{"compound": "PdAgAu2", "space_group": "P4/mmm", "method": "r2SCAN meta-GGA", "plasma frequency [eV]": 6.86, "rms Fermi velocity [×10⁵ m/s]": 9.01, "resistivity times mean free path [×10⁻¹⁶ Ω m²]": 10.4, "lowest plasma frequency [eV]": 6.50, "highest plasma frequency [eV]": 7.03, "resistivity times mean free path along best axis [×10⁻¹⁶ Ω m²]": 9.36}